Calculated properties

formula, symmetry, system, functional, remark, result, observed
M-phase (P21/c) HfO2 (111) film with 5 layers of metal ions and vacuum on both sides, -, "peroxide-type oxygen adsorption on both sides, 1 O per side per 49 Å² cell", r²SCAN+rVV10, not checked against measurements, ⟨d_bond⟩ in cation layer 1 from the surface (both faces averaged) 2.117 angstrom; ⟨d_bond⟩ in cation layer 2 from the surface (both faces averaged) 2.121 angstrom; ⟨d_bond⟩ in cation layer 3 from the surface (both faces averaged) 2.122 angstrom, -
slab of GaN with SiO2-covered polar faces, -, model's 60 Ga atoms bonded to four N in the GaN in a stack, PBEsol on HSE06 geometries, atoms' shifts narrowly missed their lab check; one small model of the interface, "average initial-state gallium 2p core-level binding energy shift with respect to the mean line position within the GaN 0.01 eV; minimum Ga 2p binding-energy shift in the initial-state approximation, referenced to the mean line inside the GaN -0.31 eV; maximum initial-state Ga 2p binding energy shift relative to the average line inside the GaN 0.36 eV", -
isolated H adatom on Al(111), -, -, transition-state theory on PBEsol with r²SCAN+rVV10's prefactor, the same calculation in r2SCAN+rVV10 missed its lab check on barriers, jump rate per path along the easiest diffusion direction at 25 °C 3e+10 s⁻¹; jump rate per path along the easiest diffusion direction at 100 °C 1.1e+11 s⁻¹; jump rate per path along the easiest diffusion direction at 250 °C 5.3e+11 s⁻¹, -
gaseous SiMe3(dmae), -, name: (2-dimethylaminoethoxy)trimethylsilane, ωB97M-V without VV10//ωB97X-D3(BJ), -, permanent dipole moment (PDM) 1.76 D, -
B1 MgO, -, Na substituting for Mg (Na_{Mg}), r²SCAN with HSE06 band edges, a further charge may be stable; this method missed its lab check, "maximum stable charge state, q_max 0.00 e; lower end of the stable charge-state range -1 e", -
amorphous In-Ga-Zn-O (In:Ga:Zn = 10:1:1), -, "O atom (bonded to 3 In and 1 Ga; 3.81 Å from the defect) at interstitial H (charge -1; as a hydroxyl; nearest metals Ga at 2.4 Å, In at 2.4 Å, Zn at 2.6 Å, In at 2.8 Å and In at 3.1 Å)", LAK on r²SCAN geometries, "such values missed their lab check; a learned potential made the glass; metals trap two of the electrons, and in HSE06 such forms are almost never as stable as charge +1; includes a lasting rearrangement of the glass", electric quadrupole coupling constant C_Q of the O-17 nucleus -2.12 MHz, -
the reaction cyclo[CH2CH2CH2CHCHCH]* → chd* + H* on Si-terminated tetragonal MoSi2(112), -, "chd: 1,3-cyclohexadiene", r²SCAN+rVV10//rev-vdW-DF2, "the same calculation in rev-vdW-DF2 missed its lab check; the barrier may be too low, as DFT didn't follow the whole path", activation energy (Ea) relative to the adsorbed reactant state 0.97 eV, -
the reaction TiI4* + Si* → TiI3* + SiI* on Si-terminated C54-TiSi2(111) precovered with 8.8 Si per nm², -, 1.36 nm² cell, harmonic transition-state theory on r²SCAN+rVV10//rev-vdW-DF2, "the same calculation in rev-vdW-DF2 missed its lab check on clean surfaces' barriers; may be too fast, as any rise to the separated fragments isn't counted", base-10 logarithm of the per-site forward rate constant in s⁻¹ at 200 °C and unit coverages 7.8; base-10 logarithm of the per-site forward rate constant in s⁻¹ at 300 °C and unit coverages 8.6; base-10 logarithm of the per-site forward rate constant in s⁻¹ at 400 °C and unit coverages 9.1, -
the gas-phase reaction Hf(CH3)2Cp2 + cyclo[OSiH2OSiH2] → Hf(OSiH2OSiH2(cyclo[CHCHCHCHCH]))(CH3)2Cp, -, second reactant: a molecular model of a siloxane ring of two Si; surface modeled: silica, ωB97M-V//ωB97X-D3(BJ), not checked against measurements, activation enthalpy ΔH‡ at 298 K for the singlet pathway from isolated reactants 66.7 kJ mol⁻¹, -
a-In-Zn-O (cation ratio In:Zn = 1:1), -, "In atom (neighbours O at 2.06, 2.06, 2.13, 2.15 and 2.46 Å; nearest metal Zn at 2.77 Å; 2.12 Å from the defect) at an O vacancy (charge +1; the missing O was bonded to 3 In and 1 Zn; nearest metals Zn at 1.8 Å, In at 2.1 Å, In at 2.1 Å, In at 2.9 Å and In at 3.1 Å)", r2SCAN, a learned potential made the glass; it may ionize in a larger cell; this form is never the stable one in HSE06, s-like net spin within the atom's PAW radius -0.001 electrons; p-projected spin density integrated over the atomic PAW sphere 0.003 electrons; local d spin magnetization in the PAW sphere 0.007 electrons, -
N2O adsorbed on bare wurtzite-phase ZnO(10-10), -, "molecular adsorption, coverage 0.75 nm⁻²", r²SCAN+rVV10, -, "shortest interfacial N-Zn bond, adsorbate N to substrate Zn 2.21 angstrom; largest-magnitude change in N-O bond length on adsorption (signed) -0.015 angstrom; largest Δr(N–N) upon adsorption 0.002 angstrom", -
precursor complex in the gas-phase ligand metathesis of MoO2I2 with BH3 giving MoH(O)2I and BH2I, -, S = 0, PBE0-D3(BJ)//ωB97X-D3(BJ), not checked against measurements, H − H(separated reactants) at 298 K -101.8 kJ mol⁻¹, -
a-Al2O3 (7.2 OH/nm²), -, "reaction [C6H5N]H* + HfCl4 → [C6H5N]HfCl3* + HCl at a full inhibitor layer of aniline (bound by aniline + OH* → C6H6N* + H2O; 4.5 per nm²), less one molecule per cell,, surface cell area 1.11 nm², p = 10 Pa", transition-state theory on rev-vdW-DF2//r²SCAN+rVV10, not checked against measurements; one patch of a glass that a learned potential made; the slab has a lower form; with estimated vibrations, log10 of the rate constant from the adsorbed state in s⁻¹ at 250 °C -2.6, -
the reaction Mo(CH2CHCH2)Cp(CO)2* + O* → Mo(CH2CHCH2)Cp(CO)* + CO2* on Mo(321), -, -, harmonic transition-state theory on r²SCAN+rVV10//rev-vdW-DF2, "the same calculation in rev-vdW-DF2 missed its lab check on barriers; the barrier may be far too high, as the path may not begin at the reactant's lowest pose; only an estimate, as no saddle converged", base-10 logarithm of the per-site forward rate constant in s⁻¹ at 200 °C and unit coverages -28.8; base-10 logarithm of the per-site forward rate constant in s⁻¹ at 300 °C and unit coverages -21.3; base-10 logarithm of the per-site forward rate constant in s⁻¹ at 400 °C and unit coverages -16.0; log10 of the backward rate constant in site⁻¹ s⁻¹ at 300 °C and unit coverages -18.7, -
a-InGaZnO4 (cooling rate 270 K/ps), -, "O atom (bonded to 2 In and 1 Zn at 1.86 to 2.06 Å), defect-free, melt-quenched sample 4", r2SCAN, such values missed their lab check; a learned potential made the glass, electric quadrupole coupling constant C_Q of the O-17 nucleus 5.34 MHz; quadrupole asymmetry parameter η 0.31, -
bare W(110) surface, -, "tricarbonyl(trimethylenemethane)ruthenium adsorbed on a full inhibitor layer of aniline (bound by aniline → C6H6N* + ½ H2; 2.0 per nm²), surface cell area 1.48 nm², p = 10 Pa", transition-state theory on optB88-vdW//r²SCAN+rVV10, not checked against measurements; the adsorbed molecule has taken so much charge that it has all but reacted; with estimated vibrations, "lg θeq for molecular adsorption at 250 °C, with no reactions considered 0.0", -
gas-phase dissociation SnMe3(CH2Ph)⁺ → SnMe3⁺ + CH2Ph, -, -, ωB97M-V//ωB97X-D3(BJ), not checked against measurements, 0 K dissociation energy 1.39 eV, -
antipolar orthorhombic (Pbca) ZrO2 with La on 6.25% of the cation sites and Ta on 6.25% of the cation sites, -, "stress-free, one quasi-random Zr28La2Ta2O64 cell", PBEsol, not checked against measurements, "energy difference from the polar Pca2_1 phase, E − E(Pca2_1) -11.6 meV per formula unit", -
gas-phase ion-pair formation e⁻ + Nb(NtBu)Cl2 → Nb(NtBu)Cl⁺ + Cl⁻ + e⁻, -, -, ωB97M-V//ωB97X-D3(BJ), not checked against measurements, "Eth (thermochemical, 0 K) 8.19 eV", -
one excess K atom in amorphous Si-rich silicon nitride (SiN) hydrogenated to 13 at.% H, -, "charge state q = +1, arithmetic mean over cells", PBEsol on r²SCAN geometries, not checked against measurements; the glass is a bond-switching model; a lower path may be missing, migration barrier over 10 Å from the lowest-energy site 5.39 eV, -
rutile TiO2 with 1 Ti replaced by Al and 1 interstitial lithium in a supercell of 8 formula units, -, "lowest-energy arrangement identified, unstressed, P1, a ≤ b in the ideal rutile setting, single-domain constant-strain response at 0 K", PBEsol, "the same calculation in r2SCAN+rVV10 missed its lab check; the cell is polar, so this may be a frozen ferroelectric's response; undoped rutile TiO2 comes out much too soft", static relative permittivity εr (lowest principal value) 51.8; middle eigenvalue of ε_static 70.0; static dielectric constant εs (largest principal component) 118, -
bare IrO2(110), -, "etch step NF3(g) → F (on 1 Ir) + NF2 (on 1 Ir) (NF3 breaking its N-F bond), 1.20 nm² cell", r²SCAN+rVV10, not checked against measurements; no saddle was found; the barrier from the intact adsorbed state is unknown, activation energy from the initial state 0.00 eV, -
Ni4Sc3Si4, Immm, r2SCAN-optimized geometry with lattice parameters a < b < c, LAK + Boltzmann transport with a constant mean free path, the same calculation in r2SCAN missed its lab check; a component's sign depends on the scattering that is assumed, "normal Hall coefficient at 295 K (low field along a, negative for n-type conduction) 6.40 ×10⁻¹⁰ m³/C; normal Hall coefficient at 295 K (low field along b, negative for n-type conduction) 4.40 ×10⁻¹⁰ m³/C; ordinary Hall coefficient R0 in the low-field limit (T = 295 K, H ∥ c, negative for electrons) -2.55 ×10⁻¹⁰ m³/C; direction-averaged ordinary low-field Hall coefficient RH at 295 K (negative for electrons) 2.75 ×10⁻¹⁰ m³/C", -
amorphous In-Ga-Zn-O (In:Ga:Zn = 1:1:2), -, "In atom (neighbours O at 2.03, 2.06, 2.13 and 2.14 Å; nearest metal Zn at 3.12 Å; 2.73 Å from the defect) at an O vacancy (charge +1; the missing O was bonded to 3 In and 1 Zn; nearest metals Zn at 1.9 Å, In at 2.1 Å, In at 2.4 Å, In at 2.7 Å and Zn at 3.6 Å)", HSE06 on r²SCAN geometries, a learned potential made the glass; it may ionize in a larger cell; this form is never the stable one in HSE06, s-like net spin within the atom's PAW radius 0.004 electrons; p-projected spin density integrated over the atomic PAW sphere -0.001 electrons; local d spin magnetization in the PAW sphere 0.001 electrons, -
"(Mg, Hf)-codoped w-AlN with Mg on 16.7% and Hf on 16.7% of cation sites", -, "zero stress, one Al32Mg8Hf8N48 SQS supercell, coherent switching path through the planar layered-hexagonal structure", r2SCAN, the same calculation in r2SCAN+rVV10 missed its lab check; real films switch at far lower fields, "intrinsic coercive field for forward switching, from the steepest slope of the energy path 15.9 MV/cm; intrinsic coercive field from max. dE/dP along the path, backward switching 15.6 MV/cm", -
atomic Ni adsorbed on Al/Ni-terminated NiAl(110) precovered with 2.1 I per nm², -, 0.94 nm² cell, rev-vdW-DF2, -, nearest-neighbour Ni_ads–Al_surf distance 2.32 angstrom; shortest bond between an Ni atom of the adsorbate and an Ni atom of the surface 2.68 angstrom, -
solid Mo(dmamp)2(NtBu)2, -, "molecular crystal, space group P-1, Z = 2 in the primitive cell, hypothetical structure based on the W analogue", PBE0-D4//rev-vdW-DF2, the same calculation in rev-vdW-DF2 missed its lab check on differences between like compounds, electronic energy change on sublimation (no vibrational terms) 104.7 kJ mol⁻¹; ΔH_sub(298 K) estimated as ΔE_static − 2RT 99.7 kJ mol⁻¹; D4 dispersion correction to the static sublimation energy 127.9 kJ mol⁻¹, -
0.25 ML O(hcp)/Ru(0001)-(2×2), -, "S atom (bonded to 3 O and C) of intact adsorbed MeSO3H, adsorption density 0.99 nm⁻²", r²SCAN on r²SCAN+rVV10 geometries, "at best metastable, as a reacted form is lower", net Bader charge of the sulfur atom in the ground state 3.17 e; q_Bader(S) with the core hole (hole charge included) 2.31 e; Bader electrons gained by the adsorbate upon core-hole creation (overestimates the charge transfer) 0.36, -
5-layer stack of WSe2 in AbA BcB CaC AcA BaB stacking, -, "anion positions in capital letters, lowest atomic plane first", r²SCAN+rVV10, not checked against measurements, "VBM at Γ relative to the vacuum level above -5.034 eV; layer-resolved VBM weight (layer 1, numbered bottom to top) 2 %; layer-resolved VBM weight (layer 2, numbered bottom to top) 18 %; layer-resolved VBM weight (layer 3, numbered bottom to top) 41 %; layer-resolved VBM weight (layer 4, numbered bottom to top) 32 %; layer-resolved VBM weight (layer 5, numbered bottom to top) 6 %", -
an intermediate of the gas-phase ligand exchange Ru(C2H5)Cp(CO)2 + AlCl3 → Ru(C2H5)Cl(CO)2 + AlCpCl2, -, "singlet, with both the old and the new bonds", ωB97X-D3(BJ), -, d(Al–C) for the bond formed by the reaction 1.99 angstrom; Al-C Mayer bond order (bond formed by the reaction) 1.07, -
Ir2P, Fm-3m, -, r2SCAN, the lattice has imaginary phonons at 295 K in one or more functionals, lattice parameter a 5.548 angstrom, a = 5.546 Å (cubic)
gaseous InMe(NMe2)2, -, name: bis(dimethylamido)(methyl)indium, binary-encounter-Bethe (BEB) theory on Hartree-Fock orbitals with an ωB97M-V threshold, not checked against measurements, ionization rate constant Kiz for Maxwellian electrons at Te = 2 eV 9.1e-16 m³/s; ionization rate constant Kiz for Maxwellian electrons at Te = 3 eV 5.6e-15 m³/s; ionization rate constant Kiz for Maxwellian electrons at Te = 5 eV 3.2e-14 m³/s; ionization rate constant Kiz for Maxwellian electrons at Te = 10 eV 1.6e-13 m³/s, -